Simulation summary

| Compound | Space group | Case | Functional | Remark | Result |
|---|---|---|---|---|---|
| 2H-aluminium nitride | - | Hg incorporated on the Al sublattice, charge 0, spin 1/2, about C3v symmetry, nucleus: N with 3 Al at 1.89 Å and 1 Hg at 2.27 Å, with the most spin | PBEsol on HSE06 geometries | - | isotropic ¹⁴N hfcc 11.1 MHz; nitrogen-14 anisotropic hyperfine parameter (A∥ − a)/2 19.4 MHz; ¹⁴N NQCC 4.31 MHz; site spin magnetisation (Voronoi-cell integration) 0.396 electrons |
| h-boron nitride | - | Be incorporated on the B sublattice neighboring Al incorporated on the B sublattice, at the measured lattice, charge 0, spin 1/2, about C1 symmetry, nucleus: N with 1 B at 1.41 Å, 1 Be at 1.59 Å and 1 Al at 1.79 Å, with the most spin | DD-PBE0 on HSE06 geometries | - | isotropic ¹⁴N hfcc 20.2 MHz; nitrogen-14 anisotropic hyperfine parameter (A∥ − a)/2 35.5 MHz; ¹⁴N NQCC 5.35 MHz; site spin magnetisation (Voronoi-cell integration) 0.714 electrons |
| monoclinic hafnium(IV) oxide | - | S incorporated on the O sublattice neighboring N incorporated on the O sublattice, charge 0, spin 1/2, on the O site with 4 Hf at a mean 2.20 Å and the O site with 3 Hf at a mean 2.08 Å, about C1 symmetry, nucleus: N with 4 Hf at 2.14 to 2.33 Å, part of the defect and with the most spin | PBEsol on HSE06 geometries | this charge is never the stable one | isotropic ¹⁴N hfcc 26.6 MHz; nitrogen-14 anisotropic hyperfine parameter (A∥ − a)/2 18.3 MHz; ¹⁴N NQCC 3.19 MHz; site spin magnetisation (Voronoi-cell integration) 0.385 electrons |
| β-trisilicon tetranitride | - | Cd incorporated on the Si sublattice, charge -1, spin 1/2, about Cs symmetry, nucleus: N with 2 Si at 1.73 Å and 1 Cd at 2.14 Å, with the most spin | DD-PBE0 on HSE06 geometries | - | isotropic ¹⁴N hfcc 25.9 MHz; nitrogen-14 anisotropic hyperfine parameter (A∥ − a)/2 36.5 MHz; ¹⁴N NQCC 4.83 MHz; site spin magnetisation (Voronoi-cell integration) 0.752 electrons |
| wurtzite zinc monoxide | - | S incorporated on the O sublattice neighboring N incorporated on the O sublattice, charge 0, spin 1/2, about Cs symmetry, nucleus: N with 4 Zn at 1.97 to 1.98 Å, part of the defect and with the most spin | DD-PBE0 on HSE06 geometries | - | isotropic ¹⁴N hfcc 21.4 MHz; nitrogen-14 anisotropic hyperfine parameter (A∥ − a)/2 31.6 MHz; ¹⁴N NQCC 4.86 MHz; site spin magnetisation (Voronoi-cell integration) 0.671 electrons |
| wurtzite GaN | P63mc | As on N's site next to Mn on Ga's site, charge +1, spin 3/2, about Cs symmetry, nucleus: N with 1 Mn at 1.90 Å and 3 Ga at 1.98 Å, 1.9 Å from the atom with the most spin | r²SCAN on HSE06 geometries | in a test radical the isotropic part was over 25% off the all-electron value | isotropic ¹⁴N hfcc -2.61 MHz; nitrogen-14 anisotropic hyperfine parameter (A∥ − a)/2 -2.02 MHz |
| hafnium(IV) silicate (HfSiO4) | I4_1/amd | N incorporated on the O sublattice neighboring F incorporated on the O sublattice, charge -1, spin 1/2, about Cs symmetry, nucleus: N with 1 Si at 1.63 Å and 2 Hf at 2.06 to 2.08 Å, part of the defect, 1.63 Å from the atom with the most spin | r²SCAN on HSE06 geometries | this charge is never the stable one; in a test radical the isotropic part was over 25% off the all-electron value | isotropic ¹⁴N hfcc 22.5 MHz; nitrogen-14 anisotropic hyperfine parameter (A∥ − a)/2 3.82 MHz |
| monoclinic zirconium(IV) oxide | - | N incorporated on the O sublattice neighboring F incorporated on the O sublattice, charge +1, spin 1/2, on the O site with 3 Zr at a mean 2.09 Å and the O site with 3 Zr at a mean 2.09 Å, about C1 symmetry, nucleus: N with 3 Zr at 2.13 to 2.20 Å, part of the defect and with the most spin | DFT-HSE06 | this charge is never the stable one | isotropic ¹⁴N hfcc 16.7 MHz; nitrogen-14 anisotropic hyperfine parameter (A∥ − a)/2 36.3 MHz; ¹⁴N NQCC 6.37 MHz; EFG asymmetry parameter η 0.01; site spin magnetisation (Voronoi-cell integration) 0.855 electrons; l = 0 projected spin population in the atom's PAW sphere 0.016 electrons |